* OH-terminated amorphous SiO₂ (4.1 OH nm⁻²), reaction O-H* + MoO2Cl2 → O-MoO2Cl* + HCl at a full inhibitor layer of benzotriazole (bound by benzotriazole + OH* → C6H4N3* + H2O; 2.1 per nm²), less one molecule per cell,, lateral cell area 1.45 nm², under 10 Pa of gas: transition-state theory on ωB97M-V//r²SCAN+rVV10 (remark: not checked against measurements; one patch of a glass that a learned potential made; the reference layer relaxed to a lower form; the slab has a lower form; with estimated vibrations) activation energy for reaction out of the adsorbed state from the Arrhenius equation at 400 °C 1.30 eV, log10 of the first-order rate constant for reaction of the adsorbed species, in s⁻¹, at 400 °C 3.5, log10(k_rev/s⁻¹) at 400 °C 9.1, Arrhenius activation energy of the gaseous product's desorption step, 400 °C 0.31 eV, lg(k_des/s⁻¹) for gaseous product desorption, T = 400 °C 12.9, log10 of the fraction of impinging molecules that react at 400 °C -7.0